GGA-PBE predicts that zincblende Si0.5Ge0.5 in F-43m has a structural energy difference relative to the Cm form of 10.85 meV/atom. PET-MAD-S 1.6 (machine-learned potential) gives wurtzite SiC a structural energy difference relative to the Cm form of -966.2 meV/atom.